DFT results

Crystal, Symmetry, Method, Remark, Mixing enthalpy with respect to Pm-3m CoFe and Pm-3m CoMn [meV per atom]
Co2MnFe, P4/mmm, r²SCAN+rVV10, doubtful, -30.31